DFT results

When the gas-phase ion-pair formation e⁻ + Co(O2CH)2 → Co(O2CH)⁺ + O2CH⁻ + e⁻ is calculated with PBE0-D3(BJ)//ωB97X-D3(BJ) (remark: not checked against measurements), the thermochemical threshold energy at 0 K is 8.93 eV.
When Ag on Ge's site in diamond-cubic Ge [Fd-3m] (with the pure elements as reservoirs) is calculated with HSE06 (remark: an unsure finite-size correction; not checked against measurements), the formation energy with Fermi level in mid gap is 2.25 eV, the most stable charge with Fermi level in mid gap is -1 e, the formation energy with Fermi level at valence band top (charge +1) is 2.24 eV, the formation energy with Fermi level at valence band top (charge 0) is 2.30 eV, the formation energy with Fermi level at valence band top (charge -1) is 2.63 eV and the formation energy with Fermi level at valence band top (charge -2) is 3.24 eV.
When Mo on Zn's site in wurtzite ZnO [P63mc] (charge +4, no free-carrier scattering, 1e20 defects/cm³, 300 K, relaxation-time approximation) is calculated with PBEsol (partly with r2SCAN force constants) + T-matrix and Boltzmann transport (remark: the same calculation in r2SCAN missed its lab check on dopants that give free carriers; the defect's scattering is probably a little low; the change in the bonds probably reaches beyond the atoms calculated; rough, as a distortion around the defect is nearly unstable), the phonon frequency (below which 50% of the heat is carried) is 1.6 THz and the phonon mean free path (below which 50% of the heat is carried) is 29 nm.
When nitrogen substituting for oxygen in amorphous indium gallium zinc oxide (In:Ga:Zn = 1:1:2) (at an O site originally bonded to Zn at 1.97 Å, Zn at 2.07 Å, In at 2.13 Å, In at 2.29 Å) is calculated with HISS (remark: a learned potential made the glass; not checked against measurements, and a related check on crystals missed; one site in one model), the reaction energy of filling the O vacancy (negative if favourable) (from ½N2, charge 0 when empty and -1 when filled, Fermi level at the conduction band minimum) is -0.17 eV and the reaction energy of filling the O vacancy (negative if favourable) (from ½N2, charge +2 when empty and -1 when filled, Fermi level at the conduction band minimum) is -1.74 eV.
When N atom adsorbed on the clean W(110) surface (coverage 0.88 per nm²) is calculated with vdW-DF2 (remark: the same calculation in r2SCAN+rVV10 missed its lab check), the adsorption energy (negative if bound) is -6.60 eV and the adsorption energy (against half a free N2 molecule) is -1.48 eV.
We ran rev-vdW-DF2 on r2SCAN+rVV10 geometries on one HF molecule in amorphous SiC:H with a hydrogen content of 42 at.% (simulation cell Si40C44H60) (at one cell's bottleneck, centred 1.34 Å from the nearest atom of the undisturbed glass, closest contact H to H 1.24 Å) (remark: not checked against measurements; the glass is a bond-switching model) and found that its barrier to permeation (highest point of the easiest path through the glass, relative to the free gas) is 0.21 eV and its barrier to diffusion (highest point of the easiest path through the glass, relative to the lowest site) is 0.59 eV.
We ran r2SCAN+rVV10 on a neutral B atom on Si's site in H-saturated 4H-SiC(0001) (0.98 nm² cell) and found that its mean length of the B atom's bonds to the host (in the top atomic layer) is 1.75 Å, its mean length of the B atom's bonds to the host (in the third atomic layer) is 1.75 Å, its mean length of the B atom's bonds to the host (in the fifth atomic layer) is 1.76 Å and its mean length of the B atom's bonds to the host (in the top atomic layer, without that site's H) is 1.63 Å.
We ran r2SCAN-D4/SMD//B3LYP-D4 on the Ga(OH)2(H2O)-OGa(OH)2(H2O) + HF2⁻ + NH4⁺ reaction (aqueous, Ga-O cleavage, Ga2O3 cluster model) (3 further explicit waters, etchant at 1 mol/L, its parts already together, a path on which the metal first binds the new group) (remark: this method missed its lab check; the change with temperature is unreliable; the metal has fewer neighbors than in many solids, so may react far more easily than its film; the metal may hold too few waters; ωB97M-V's barriers on metals are below measured ones; forms with a further bridge, which can be much lower, were left out) and found that its log10 of the Eyring rate per bond in s⁻¹ (80 °C, 1 mol/L of preassociated etchant) is 8.3.
We ran HSE06 on interstitial Na in Al7BN8 [Cm] (an ordered alloy) (remark: a lower state may be missing; the carriers may be the host's own; this method missed its lab check on levels) and found that its zero phonon line (hole capture at charge 0) is 4.20 eV, its relaxation energy (hole capture at charge 0) is 1.80 eV, its emission peak if radiative (hole capture at charge 0) is 2.40 eV and its emission width at 300 K (hole capture at charge 0) is 0.92 eV.
When the homogeneous gas reaction in which RhCl(PF3) oxidatively adds H2O to afford RhH(OH)Cl(PF3) is calculated with transition-state theory with Eckart tunneling on PW6B95-D3(BJ)//ωB97X-D3(BJ) (remark: the same calculation in ωB97M-V missed its lab check on rates; needs a change of spin, so may be far slower; may be far slower at low pressure), the log10 of the rate constant in cm³ molecule⁻¹ s⁻¹ (100 °C, singlet path, high-pressure limit) is -17.9, the log10 of the rate constant in cm³ molecule⁻¹ s⁻¹ (200 °C, singlet path, high-pressure limit) is -17.1, the log10 of the rate constant in cm³ molecule⁻¹ s⁻¹ (300 °C, singlet path, high-pressure limit) is -16.4 and the log10 of the rate constant in cm³ molecule⁻¹ s⁻¹ (400 °C, singlet path, high-pressure limit) is -15.9.
When gaseous Nb(OEt)2 (name: diethoxoniobium) is calculated with B2GP-PLYP-D3(BJ)//ωB97X-D3(BJ) (remark: not checked against measurements), the vertical ionization energy is 6.64 eV and the adiabatic ionization energy is 6.43 eV.
When the gas-phase dissociative ionization e⁻ + n-C5H12 → nBu⁺ (rearranged) + CH3 + 2 e⁻ (parent molecule: pentane) is calculated with r2SCAN-D4//ωB97X-D3(BJ), the thermochemical threshold energy at 0 K is 10.49 eV.
We ran r2SCAN on an O atom (bonded to 2 In and 1 Ga; 3.03 Å from the defect) at an O vacancy (charge 0; the missing O was bonded to 4 In; nearest metals In at 1.7 Å, In at 2.1 Å, In at 2.2 Å, In at 2.4 Å and Ga at 3.4 Å) in amorphous In-Ga-Zn oxide (In:Ga:Zn = 3:1:2) (remark: such values missed their lab check; a learned potential made the glass; includes a lasting rearrangement of the glass) and found that its quadrupole coupling C_Q of ¹⁷O is 4.58 MHz and its field-gradient asymmetry η is 0.30.
We ran ωB97X-D3(BJ) on gaseous MoOClBr (name: bromochlorooxomolybdenum) and found that its Hirshfeld charge on the Mo atom is 0.70 e, its Hirshfeld charge on the O atom is -0.29 e, its Hirshfeld charge on the Cl atom is -0.22 e, its Hirshfeld charge on the Br atom is -0.20 e, its Hirshfeld spin population on the Mo atom is 1.85 and its Hirshfeld spin population on the O atom is -0.06.
We ran HSE06 on r2SCAN+rVV10 geometries on wurtzite AlN with Mg on 25% of the cation sites and Zr on 25% of the cation sites (stress-free, one quasi-random Al24Mg12Zr12N48 cell, lowest unconstrained path found for polarization reversal in 48 formula units) and found that its calculated band gap (at the transition state) is 2.00 eV.
We ran HSE06//r2SCAN+rVV10 on initially bare rutile TiO2(110), after replacing 3.5 O per nm² by 2 Br each (1.15 nm² cell) (remark: sensitive to the slab's thickness) and found that its shift of the vacuum level from the unmodified surface (against the potential deep in the slab) is 0.90 eV.
When the reaction Pt(CO)2(OH2)(g) → Pt(CO)2(g) + H2O(g) is calculated with CCSD(T)//ωB97X-D3(BJ) (remark: not checked against measurements), the bond dissociation energy at 0 K is 0.04 eV.
When the reaction HMe-amd* → Me-amd* + H* on Al-terminated θ-CuAl2(001) (HMe-amd: N,N'-dimethylacetamidine, Me-amd: N,N'-dimethylacetamidinate) is calculated with rev-vdW-DF2 (remark: not checked against measurements), the reaction energy (each species adsorbed separately) is -0.14 eV.
We ran rev-vdW-DF2 on an AcBbA BcCaB-stacked α-In2Se3 bilayer with the fourfold-coordinated sides facing inward (sites lettered from the bottom, anions in capitals, doped by two symmetric gates, carriers at 300 K, atoms held fixed) (remark: not checked against measurements) and found that its share of the carriers on layer 1 from the bottom with 3×10¹³ holes per cm² is 0.49, its share of the carriers on layer 2 from the bottom with 3×10¹³ holes per cm² is 0.51, its share of the carriers on layer 1 from the bottom with 1×10¹³ holes per cm² is 0.47, its share of the carriers on layer 2 from the bottom with 1×10¹³ holes per cm² is 0.53, its share of the carriers on layer 1 from the bottom with 0.3×10¹³ holes per cm² is 0.44 and its share of the carriers on layer 2 from the bottom with 0.3×10¹³ holes per cm² is 0.56.
When N_i in low quartz (SiO2) (net spin 1 μB at charge -2 and 0 μB at charge -3, in a metastable form at charge -2) is calculated with r2SCAN (remark: one charge is never the lowest (negative U); an unsure charge correction; the carrier moves to other atoms on the way, and a lower barrier may exist; one vibration describes it poorly; such barriers missed their lab check, and real ones can be far lower), the Marcus capture barrier (hole capture at charge -3) is 1.01 eV.
When Ti-doped t-Hf0.5Zr0.5O2 (P42/nmc, 6.25% Ti on cation sites) (clamped to the polar phase's (001) plane at -1% biaxial strain, in its own lowest orientation, one quasi-random Hf15Zr15Ti2O64 cell) is calculated with HSE06 on r2SCAN+rVV10 geometries (remark: not checked against measurements), the highest filled level relative to the polar Pca21 film's (aligned at the anions) is -0.13 eV and the lowest empty level relative to the polar Pca21 film's (aligned at the anions) is 0.31 eV.
When gaseous MoBr2⁺ (quartet, cation of: molybdenum dibromide) is calculated with ωB97X-D3(BJ), the harmonic wavenumber (mode 1 of 3 in ascending order) is 58 cm-1, the harmonic wavenumber (mode 2 of 3 in ascending order) is 316 cm-1 and the harmonic wavenumber (mode 3 of 3 in ascending order) is 390 cm-1.
We ran harmonic transition-state theory on r2SCAN+rVV10//rev-vdW-DF2 on the elementary step CH3C(CH)(CH3)NH2* + * → CH3C(C)(CH3)NH2* + H* on Ir(111) (remark: the same calculation in rev-vdW-DF2 missed its lab check on barriers) and found that its log10 of the forward rate constant in s⁻¹ (200 °C) is 9.9, its log10 of the forward rate constant in s⁻¹ (300 °C) is 10.5, its log10 of the forward rate constant in s⁻¹ (400 °C) is 10.9 and its log10 of the backward rate constant in s⁻¹ (300 °C, per site at unit coverages) is 7.2.
When H_i defect in amorphous In-Ga oxide, cation ratio In:Ga = 1:1 (180-atom sample no. 5, Fermi level at the conduction band minimum, against ½H2) is calculated with r2SCAN (remark: a learned potential made the glass; not checked against measurements), the formation energy at the most stable site (charge +1) is -1.26 eV and the formation energy at the most stable site (charge -1, counting only the hydride at -1) is 1.03 eV.